With harmonic transition-state theory on r²SCAN+rVV10//rev-vdW-DF2, we obtain for the reaction Hf(NH3)CpCl3* → Hf(NH2)CpCl3* + H* on Hf/N-terminated HfN(100) (remark: the same calculation in rev-vdW-DF2 missed its lab check on barriers; an adsorbate's ring lies on the surface, and has nearly left its metal; the barrier may be far too high, as the path may not begin at the reactant's lowest pose) a log10 of the rate constant of the forward reaction in s⁻¹ at 200 °C of -8.9, a log10 of the rate constant of the forward reaction in s⁻¹ at 300 °C of -5.2 and a log10 of the rate constant of the forward reaction in s⁻¹ at 400 °C of -2.6.

Calculations on the reaction SiCl$_4$* → SiCl$_3$* + Cl* on Si-terminated TaSi$_2$(10$\bar{1}$2) precovered with 6.5 CH$_3$ per nm² (1.53 nm² of surface per periodic cell) with harmonic transition-state theory on r²SCAN+rVV10//rev-vdW-DF2 (remark: the same calculation in rev-vdW-DF2 missed its lab check on clean surfaces' barriers; the surface itself rearranges; the barrier may be too low, as DFT didn't follow the whole path; may be too fast, as any rise to the separated fragments isn't counted) yield a log10 of the rate constant of the forward reaction in s⁻¹ at 200 °C of 3.4, a log10 of the rate constant of the forward reaction in s⁻¹ at 300 °C of 5.2, a log10 of the rate constant of the forward reaction in s⁻¹ at 400 °C of 6.4 and a log10 of the reactive sticking probability at 300 °C, assuming no blocking by the layer of -7.6.

Calculations on the reaction SiCl4* → SiCl3* + Cl* on Ru/Si-terminated CsCl-type RuSi(110) precovered with 14.4 Si per nm² (0.97 nm² cell) with harmonic transition-state theory on optB88-vdW//rev-vdW-DF2 (remark: the same calculation in rev-vdW-DF2 missed its lab check on clean surfaces' barriers; DFT didn't follow the whole path) yield a log10 of the rate constant of the forward reaction in s⁻¹ at 200 °C of 3.8, a log10 of the rate constant of the forward reaction in s⁻¹ at 300 °C of 5.3, a log10 of the rate constant of the forward reaction in s⁻¹ at 400 °C of 6.3 and a log10 of the probability of reaction per surface impingement from the gas at 300 °C of -6.1.

With harmonic transition-state theory on r²SCAN+rVV10//rev-vdW-DF2, we obtain for the reaction cyclo[C(CH2CH2)CHCHCHCH]* → cyclo[C(CH2CH)CHCHCHCH]* + H* on Ir(100) (remark: the same calculation in rev-vdW-DF2 missed its lab check on barriers) a log10 of the rate constant of the forward reaction in s⁻¹ at 200 °C of 13.0, a log10 of the rate constant of the forward reaction in s⁻¹ at 300 °C of 13.0, a log10 of the rate constant of the forward reaction in s⁻¹ at 400 °C of 13.0 and a base-10 logarithm of the per-site reverse rate constant in s⁻¹ at 300 °C and unit coverages of 6.7.

Calculations on the reaction SiH3Cl* → SiH3* + Cl* on Si-terminated NbSi2(10-12) precovered with 16.3 F per nm² (1.53 nm² cell) with harmonic transition-state theory on r²SCAN+rVV10//rev-vdW-DF2 (remark: the same calculation in rev-vdW-DF2 missed its lab check on clean surfaces' barriers; the surface itself rearranges; an adsorbed state may be short-lived; it may split as it lands; the layer has a lower arrangement that the search missed; the barrier may be too high, as the path starts above the reactants' lowest state; the saddle has no imaginary mode on a rigid slab; the layer rearranges into a higher form than its reference, and a lower one may exist; may include a further rebuilding of the surface) yield a log10 of the rate constant of the forward reaction in s⁻¹ at 200 °C of -26.8, a log10 of the rate constant of the forward reaction in s⁻¹ at 300 °C of -20.4 and a log10 of the rate constant of the forward reaction in s⁻¹ at 400 °C of -15.9.

Calculations on CH$_3$N(CH)CH$_2$CN(CH)CH$_3$* dissociation to CH$_3$N(C)CH$_2$CN(CH)CH$_3$* + H* at the (0001) surface of cobalt with harmonic transition-state theory on r²SCAN+rVV10//rev-vdW-DF2 (remark: the same calculation in rev-vdW-DF2 missed its lab check on barriers; its magnetic state may differ from rev-vdW-DF2's; the program warned about an electronic state) yield a log10 of the rate constant of the forward reaction in s⁻¹ at 200 °C of 12.8, a log10 of the rate constant of the forward reaction in s⁻¹ at 300 °C of 13.0, a log10 of the rate constant of the forward reaction in s⁻¹ at 400 °C of 13.1 and a base-10 logarithm of the per-site reverse rate constant in s⁻¹ at 300 °C and unit coverages of 7.4.

Calculations on the reaction cyclo[CH(SiH2)CHCHCHCH]* → (Cp)* + SiH2* on Mo/Si-terminated tetragonal MoSi2(110) with harmonic transition-state theory on optB88-vdW//rev-vdW-DF2 (remark: the same calculation in rev-vdW-DF2 missed its lab check on barriers) yield a log10 of the rate constant of the forward reaction in s⁻¹ at 200 °C of 6.9, a log10 of the rate constant of the forward reaction in s⁻¹ at 300 °C of 8.1, a log10 of the rate constant of the forward reaction in s⁻¹ at 400 °C of 9.0 and a base-10 logarithm of the per-site reverse rate constant in s⁻¹ at 300 °C and unit coverages of 8.5.

With harmonic transition-state theory on rev-vdW-DF2, we obtain for the reaction Co(tmeda)Cl2* → CoCl2* + tmeda* on Si-terminated CoSi2(111) precovered with 8.1 H per nm² (1.49 nm² cell, tmeda: tetramethylethylenediamine) (remark: this method missed its lab check on clean surfaces' barriers; an adsorbed state may be short-lived; it may split as it lands; the layer has a lower arrangement that the search missed; may be too fast, as any rise to the separated fragments isn't counted) a log10 of the rate constant of the forward reaction in s⁻¹ at 200 °C of 6.1, a log10 of the rate constant of the forward reaction in s⁻¹ at 300 °C of 7.4 and a log10 of the rate constant of the forward reaction in s⁻¹ at 400 °C of 8.3.

Calculations on CuI* decomposition into Cu* + I* on aluminum-terminated θ-CuAl$_2$(001) with 6.2 C$_2$H$_5$ per nm² already adsorbed (1.46 nm² of surface per periodic cell) with harmonic transition-state theory on rev-vdW-DF2 (remark: this method missed its lab check on clean surfaces' barriers; the surface itself rearranges; the layer rearranges into a higher form than its reference, and a lower one may exist; the layer has a lower arrangement that the search missed; the barrier may be too high, as the path starts above the reactants' lowest state; the saddle has no imaginary mode on a rigid slab) yield a log10 of the rate constant of the forward reaction in s⁻¹ at 200 °C of 4.8, a log10 of the rate constant of the forward reaction in s⁻¹ at 300 °C of 6.1 and a log10 of the rate constant of the forward reaction in s⁻¹ at 400 °C of 7.0.

With harmonic transition-state theory on r²SCAN+rVV10//rev-vdW-DF2, we obtain for the reaction Ru(EtCp)2* → Ru(EtCp)* + (EtCp)* on Al-terminated RuAl(100) precovered with 6.2 CH3 per nm² (1.61 nm² of surface per periodic cell) (remark: the same calculation in rev-vdW-DF2 missed its lab check on clean surfaces' barriers; only an estimate, as no saddle converged; may be too fast, as any rise to the separated fragments isn't counted) a log10 of the rate constant of the forward reaction in s⁻¹ at 200 °C of -15.7, a log10 of the rate constant of the forward reaction in s⁻¹ at 300 °C of -10.8, a log10 of the rate constant of the forward reaction in s⁻¹ at 400 °C of -7.4 and a log10 of the reactive sticking probability at 300 °C, assuming no blocking by the layer of -21.1.

With harmonic transition-state theory on optB88-vdW//rev-vdW-DF2, we obtain for the reaction N2H4* → 2 NH2* on Ru(0001) precovered with 5.9 CH3 per nm² (1.02 nm² cell) (remark: the same calculation in rev-vdW-DF2 missed its lab check on clean surfaces' barriers) a log10 of the rate constant of the forward reaction in s⁻¹ at 200 °C of 11.3, a log10 of the rate constant of the forward reaction in s⁻¹ at 300 °C of 11.6, a log10 of the rate constant of the forward reaction in s⁻¹ at 400 °C of 11.8 and a base-10 logarithm of the per-site reverse rate constant in s⁻¹ at 300 °C and unit coverages of -5.0.

Calculations on the reaction RhF6* → RhF5* + F* on Si-terminated MnP-type RhSi(011) (axes b < a < c) precovered with 10.1 F per nm² (1.58 nm² of surface per periodic cell) with harmonic transition-state theory on r²SCAN+rVV10//rev-vdW-DF2 (remark: the same calculation in rev-vdW-DF2 missed its lab check on clean surfaces' barriers; the surface itself rearranges; it may split as it lands; the layer has a lower arrangement that the search missed; the saddle has no imaginary mode on a rigid slab; a structure isn't fully relaxed; the layer rearranges into a higher form than its reference, and a lower one may exist; may include a further rebuilding of the surface; may be too fast, as any rise to the separated fragments isn't counted) yield a log10 of the rate constant of the forward reaction in s⁻¹ at 200 °C of 12.8, a log10 of the rate constant of the forward reaction in s⁻¹ at 300 °C of 12.9 and a log10 of the rate constant of the forward reaction in s⁻¹ at 400 °C of 13.0.

Calculations on the reaction Ni(acac)2* + H* → Ni(acac)* + Hacac* on Ni/Si-terminated NiSi(111) precovered with 2.6 H per nm² (1.54 nm² cell, Hacac: acetylacetone (enol), acac: acetylacetonate) with harmonic transition-state theory on r²SCAN+rVV10//rev-vdW-DF2 (remark: the same calculation in rev-vdW-DF2 missed its lab check on clean surfaces' barriers; the layer rearranges into a higher form than its reference, and a lower one may exist; the barrier may be far too high, as the path may not begin at the reactant's lowest pose; only an estimate, as no saddle converged; may be too fast, as any rise to the separated fragments isn't counted) yield a log10 of the site-normalized forward rate constant in s⁻¹ at unit coverages, 200 °C of -6.4, a log10 of the site-normalized forward rate constant in s⁻¹ at unit coverages, 300 °C of -3.2 and a log10 of the site-normalized forward rate constant in s⁻¹ at unit coverages, 400 °C of -1.0.

Calculations on the reaction Al(acac)* → Al* + acac* on Al/Cu-terminated η2-CuAl(001) (axes b < c < a) (acac: acetylacetonate) with harmonic transition-state theory on rev-vdW-DF2 (remark: this method missed its lab check on barriers; DFT didn't follow the whole path) yield a log10 of the rate constant of the forward reaction in s⁻¹ at 200 °C of 1.3, a log10 of the rate constant of the forward reaction in s⁻¹ at 300 °C of 3.7, a log10 of the rate constant of the forward reaction in s⁻¹ at 400 °C of 5.3 and a base-10 logarithm of the per-site reverse rate constant in s⁻¹ at 300 °C and unit coverages of 6.3.

Calculations on the reaction ZrBr* + H* → Zr* + HBr* on Al-terminated D023-ZrAl3(110) with harmonic transition-state theory on r²SCAN+rVV10//rev-vdW-DF2 (remark: the same calculation in rev-vdW-DF2 missed its lab check on barriers; a lower minimum lies just before the saddle) yield a log10 of the site-normalized forward rate constant in s⁻¹ at unit coverages, 200 °C of -16.0, a log10 of the site-normalized forward rate constant in s⁻¹ at unit coverages, 300 °C of -10.9 and a log10 of the site-normalized forward rate constant in s⁻¹ at unit coverages, 400 °C of -7.2.

Calculations on the reaction COH* → CO* + H* on Rh(100) with harmonic transition-state theory on optB88-vdW//rev-vdW-DF2 (remark: the same calculation in rev-vdW-DF2 missed its lab check on barriers) yield a log10 of the rate constant of the forward reaction in s⁻¹ at 200 °C of 3.6, a log10 of the rate constant of the forward reaction in s⁻¹ at 300 °C of 5.2, a log10 of the rate constant of the forward reaction in s⁻¹ at 400 °C of 6.3 and a base-10 logarithm of the per-site reverse rate constant in s⁻¹ at 300 °C and unit coverages of -2.0.

Calculations on Si$_3$H$_8$(ads) → SiH$_3$SiH$_2$(ads) + SiH$_3$(ads) on HfSi(210) (Si termination, cell axes b < c < a) with harmonic transition-state theory on RPBE//rev-vdW-DF2 (remark: an adsorbate has partly split) yield a log10 of the rate constant of the forward reaction in s⁻¹ at 200 °C of 11.5, a log10 of the rate constant of the forward reaction in s⁻¹ at 300 °C of 11.7, a log10 of the rate constant of the forward reaction in s⁻¹ at 400 °C of 11.8 and a base-10 logarithm of the per-site reverse rate constant in s⁻¹ at 300 °C and unit coverages of 7.0.

Calculations on the reaction Ni(CH2CHCH2)(Cp)* → Ni(cyclo[CCHCHCHCH])(CH2CHCH2)* + H* on Al/Ni-terminated NiAl(110) precovered with 12.8 Al per nm² (0.94 nm² cell) with harmonic transition-state theory on optB88-vdW//rev-vdW-DF2 (remark: the same calculation in rev-vdW-DF2 missed its lab check on clean surfaces' barriers; the surface itself rearranges; a lower path, on which other bonds change too, may exist) yield a log10 of the rate constant of the forward reaction in s⁻¹ at 200 °C of -10.0, a log10 of the rate constant of the forward reaction in s⁻¹ at 300 °C of -6.1, a log10 of the rate constant of the forward reaction in s⁻¹ at 400 °C of -3.3 and a log10 of the probability of reaction per surface impingement from the gas at 300 °C of -5.4.

Calculations on surface reaction SiH$_3$CH$_3$* → CH$_3$* + SiH$_3$* over Si-terminated tetragonal WSi$_2$(112) pre-covered by 8.0 Cl atoms per square nanometre (1.24 nm² of surface per periodic cell) with harmonic transition-state theory on RPBE//rev-vdW-DF2 (remark: the surface itself rearranges; the layer rearranges into a lower form than its reference; the layer has a lower arrangement that the search missed; counts from the reactant's rearranged layer; the top may be too high, as its layer is in a higher form than the reactant's; may include a further rebuilding of the surface; only an estimate, as no saddle converged; the reactant is unbound in this method, so this means little) yield a log10 of the rate constant of the forward reaction in s⁻¹ at 200 °C of -35.0, a log10 of the rate constant of the forward reaction in s⁻¹ at 300 °C of -27.1 and a log10 of the rate constant of the forward reaction in s⁻¹ at 400 °C of -21.6.

Calculations on the reaction Si3H8* → SiH3SiHSiH3* + H* on Si-terminated NiSi2(111) precovered with 7.8 CO per nm² (1.15 nm² cell) with harmonic transition-state theory on r²SCAN+rVV10//rev-vdW-DF2 (remark: the same calculation in rev-vdW-DF2 missed its lab check on clean surfaces' barriers; the surface itself rearranges; the layer rearranges into a lower form than its reference; an adsorbed state may be short-lived; the layer has a lower arrangement that the search missed; counts from the reactant's rearranged layer; the top may be too high, as its layer is in a higher form than the reactant's; the layer is metastable) yield a log10 of the rate constant of the forward reaction in s⁻¹ at 200 °C of 3.0, a log10 of the rate constant of the forward reaction in s⁻¹ at 300 °C of 4.5 and a log10 of the rate constant of the forward reaction in s⁻¹ at 400 °C of 5.6.

With harmonic transition-state theory on rev-vdW-DF2, we obtain for the reaction CH3CHI* → CH2CHI* + H* on Pt(111) (remark: this method missed its lab check on barriers) a log10 of the rate constant of the forward reaction in s⁻¹ at 200 °C of 3.8, a log10 of the rate constant of the forward reaction in s⁻¹ at 300 °C of 5.3, a log10 of the rate constant of the forward reaction in s⁻¹ at 400 °C of 6.4 and a base-10 logarithm of the per-site reverse rate constant in s⁻¹ at 300 °C and unit coverages of 4.5.

With harmonic transition-state theory on r²SCAN+rVV10//rev-vdW-DF2, we obtain for the reaction Mo((CH3)3CN)2Cl2* → Mo(CH3C(CH2)(CH3)N)((CH3)3CN)Cl2* + H* on Mo(110) precovered with 5.7 CH3 per nm² (1.75 nm² of surface per periodic cell) (remark: the same calculation in rev-vdW-DF2 missed its lab check on clean surfaces' barriers; a ligand has nearly left the adsorbed molecule; may be too fast, as any rise to the separated fragments isn't counted) a log10 of the rate constant of the forward reaction in s⁻¹ at 200 °C of 4.2, a log10 of the rate constant of the forward reaction in s⁻¹ at 300 °C of 5.7 and a log10 of the rate constant of the forward reaction in s⁻¹ at 400 °C of 6.7.

With harmonic transition-state theory on RPBE//rev-vdW-DF2, we obtain for the reaction Al(C2H5)2* + Ti(CH3)Cl3* → Al(C2H5)2Cl* + Ti(CH3)Cl2* on Al-terminated Al3Ti(110) (remark: further bonds break past the saddle) a log10 of the site-normalized forward rate constant in s⁻¹ at unit coverages, 200 °C of 5.3, a log10 of the site-normalized forward rate constant in s⁻¹ at unit coverages, 300 °C of 6.5, a log10 of the site-normalized forward rate constant in s⁻¹ at unit coverages, 400 °C of 7.4 and a base-10 logarithm of the per-site reverse rate constant in s⁻¹ at 300 °C and unit coverages of 8.7.

With harmonic transition-state theory on r²SCAN+rVV10//rev-vdW-DF2, we obtain for the reaction cyclo[C(CH3)(SiCl3)CHCHCHCH]* → (MeCp)* + SiCl3* on Sc/Si-terminated ScSi(010) (axes c < a < b) (remark: the same calculation in rev-vdW-DF2 missed its lab check on barriers; the path may rise further; the barrier may be far too high, as the path may not begin at the reactant's lowest pose; only an estimate, as no saddle converged) a log10 of the rate constant of the forward reaction in s⁻¹ at 200 °C of 9.9, a log10 of the rate constant of the forward reaction in s⁻¹ at 300 °C of 10.4, a log10 of the rate constant of the forward reaction in s⁻¹ at 400 °C of 10.8, a base-10 logarithm of the per-site reverse rate constant in s⁻¹ at 300 °C and unit coverages of -16.6 and a log10 of the probability of reaction per surface impingement from the gas at 300 °C of 0.0.

With harmonic transition-state theory on optB88-vdW//rev-vdW-DF2, we obtain for the reaction Ta(CH$_3$)$_3$Cl$_2$* → Ta(CH$_3$)$_3$Cl* + Cl* on Al-terminated Al$_3$Ta(110) precovered with 3.6 CH$_3$CH(CH$_2$)CH$_3$ per nm² (1.4 nm² of surface per periodic cell) (remark: the same calculation in rev-vdW-DF2 missed its lab check on clean surfaces' barriers; the barrier may be too high, as the path starts above the reactants' lowest state; the saddle has no imaginary mode on a rigid slab; the layer rearranges into a higher form than its reference, and a lower one may exist; may be too fast, as any rise to the separated fragments isn't counted) a log10 of the rate constant of the forward reaction in s⁻¹ at 200 °C of 3.2, a log10 of the rate constant of the forward reaction in s⁻¹ at 300 °C of 4.9, a log10 of the rate constant of the forward reaction in s⁻¹ at 400 °C of 6.2 and a log10 of the reactive sticking probability at 300 °C, assuming no blocking by the layer of -6.9.

Calculations on the Co(CO)$_3$(NO)* → Co(CO)$_3$* + NO* step on a mixed Al/Co-terminated CoAl(110) slab carrying 4.4 co-adsorbed CH$_3$ per nm² (0.91 nm² of surface per periodic cell) with harmonic transition-state theory on RPBE//rev-vdW-DF2 (remark: the layer rearranges into a higher form than its reference, and a lower one may exist; the barrier may be too high, as the path starts above the reactants' lowest state; the saddle has no imaginary mode on a rigid slab; may be too fast, as any rise to the separated fragments isn't counted) yield a log10 of the rate constant of the forward reaction in s⁻¹ at 200 °C of 6.5, a log10 of the rate constant of the forward reaction in s⁻¹ at 300 °C of 7.7 and a log10 of the rate constant of the forward reaction in s⁻¹ at 400 °C of 8.5.

With harmonic transition-state theory on optB88-vdW//rev-vdW-DF2, we obtain for IrF$_6$* → IrF$_5$* + F* on Al/Ir-terminated IrAl(110) with 2.9 preadsorbed CH$_3$CH(CH$_2$)CH$_3$ per nm² (1.02 nm² of surface per periodic cell) (remark: the same calculation in rev-vdW-DF2 missed its lab check on clean surfaces' barriers; may be too fast, as any rise to the separated fragments isn't counted) a log10 of the rate constant of the forward reaction in s⁻¹ at 200 °C of 11.4, a log10 of the rate constant of the forward reaction in s⁻¹ at 300 °C of 11.7 and a log10 of the rate constant of the forward reaction in s⁻¹ at 400 °C of 11.8.

Calculations on WO$_2$(C$_2$H$_5$)Cl* → WO$_2$Cl* + C$_2$H$_5$* on W(110) with harmonic transition-state theory on rev-vdW-DF2 (remark: this method missed its lab check on barriers) yield a log10 of the rate constant of the forward reaction in s⁻¹ at 200 °C of 6.9, a log10 of the rate constant of the forward reaction in s⁻¹ at 300 °C of 7.9, a log10 of the rate constant of the forward reaction in s⁻¹ at 400 °C of 8.7 and a base-10 logarithm of the per-site reverse rate constant in s⁻¹ at 300 °C and unit coverages of 3.5.

With harmonic transition-state theory on r²SCAN+rVV10//rev-vdW-DF2, we obtain for the reaction Ti(N(CH3)2)4* → Ti(N(CH3)2)3* + N(CH3)2* on Si-terminated C54-TiSi2(111) precovered with 8.8 Si per nm² (1.82 nm² of surface per periodic cell) (remark: the same calculation in rev-vdW-DF2 missed its lab check on clean surfaces' barriers; the barrier may be far too high, as the path may not begin at the reactant's lowest pose; the search may have missed a lower arrangement of the layer) a log10 of the rate constant of the forward reaction in s⁻¹ at 200 °C of 4.6, a log10 of the rate constant of the forward reaction in s⁻¹ at 300 °C of 5.8, a log10 of the rate constant of the forward reaction in s⁻¹ at 400 °C of 6.7 and a log10 of the probability of reaction per surface impingement from the gas at 300 °C of 0.0.

With harmonic transition-state theory on optB88-vdW//rev-vdW-DF2, we obtain for the reaction NiCp(NO)* → Ni(NO)* + (Cp)* on Ni-terminated δ-Ni2Si(100) (axes b < a < c) (remark: the same calculation in rev-vdW-DF2 missed its lab check on barriers; an adsorbate's ring lies on the surface, and has nearly left its metal) a log10 of the rate constant of the forward reaction in s⁻¹ at 200 °C of 2.0, a log10 of the rate constant of the forward reaction in s⁻¹ at 300 °C of 3.9 and a log10 of the rate constant of the forward reaction in s⁻¹ at 400 °C of 5.3.